formula; case; method; remark; result
bare W(110) surface; "reaction [C6H5N]H* + Ta(NtBu)(NMe2)3 → [C6H5N]Ta(NtBu)(NMe2)2* + HNMe2 (Ta(NtBu)(NMe2)3 = (tert-butylimido)tris(dimethylamido)tantalum) at a full inhibitor layer of aniline (bound by aniline → C6H6N* + ½ H2; 2.0 per nm²), in-plane cell area 1.48 nm²"; optB88-vdW//r2SCAN+rVV10; not checked against measurements; "ΔETS (vs. separated reactants) -0.30 eV; Ea from the adsorbed state 0.96 eV; energy change of reaction from isolated reactants to adsorbed products -1.54 eV; reaction energy to the fully separated products, referenced to the separated reactants -1.10 eV"
amorphous SiO2 with 4.1 OH per 100 Å² of surface; "reaction O-H* + HfCp2Me2 → O-Hf(C5H5)2Me* + CH4 (HfCp2Me2 = bis(cyclopentadienyl)dimethylhafnium) at a full inhibitor layer of acetic acid (bound by AcOH + OH* → C2H3O2* + H2O; 3.4 per nm²), less one molecule per cell,, in-plane cell area 1.45 nm²"; ωB97M-V//r2SCAN+rVV10; "not checked against measurements; one patch of a glass that a learned potential made; the slab has a lower form"; "ΔETS (vs. separated reactants) -0.01 eV; Ea from the adsorbed state 0.87 eV; transition-state energy difference between the inhibited and uninhibited surfaces (inhibited − uninhibited, each at its best site) 0.65 eV; energy change of reaction from isolated reactants to adsorbed products -2.12 eV; reaction energy to the fully separated products, referenced to the separated reactants -2.36 eV"